Simulation summary

chalcopyrite ZnSiP₂, -2.4% biaxial strain in the (110) plane, other dimensions held by DFT-HSE06 -> calculated electronic band gap 1.74 eV [measured: unstrained ZnSiP2 (chalcopyrite, I-42d): band gap = 2.07 eV (pseudodirect)]
Fe3PtNi4 in C2/m, -1.5% biaxial strain in the (010) plane by TM -> density of states N(E) averaged over approximately EF ± 0.2 eV 0.636 states/eV per atom, spin polarization near EF -50.48 %, largest on-site spin moment 2.817 μB
lead gallium niobium oxide (Pb₄GaNbO₈) in Cmmm, at 2 GPa by DFT-HSE06 -> calculated Eg (direct) 2.681 eV
calcium niobium nitride (Ca₂NbN₃) in C2/c by DFT-PBEsol -> cell volume per atom 15.4 Å^3/atom